Simulation summary

When Co replacing Al (Co$_{\mathrm{Al}}$) in yttrium aluminum garnet (YAG) (on the 16a site with 6 O neighbours at a mean 1.92 Å) is calculated with DFT (r2SCAN) (remark: this charge state isn't settled), the minimum Co–O interatomic distance in charge state +2 is 1.87 Å and the displacement of Co from the lattice site in charge state +2 is 0.00 Å. We ran DFT (r2SCAN) on an interstitial Co atom (Co$_{\mathrm{i}}$) in zircon (ZrSiO$_{4}$) (remark: this charge state isn't settled) and found that its minimum Co–O interatomic distance in charge state +2 is 1.95 Å.